Calculated properties

crystal  symmetry  case  method  remark  surface energy [J/m2]
Sb5Se5S2  C2/m  (100) surface, 19.7 Å film  DFT-r2SCAN  doubtful: it includes the strain energy of another functional's geometry  0.26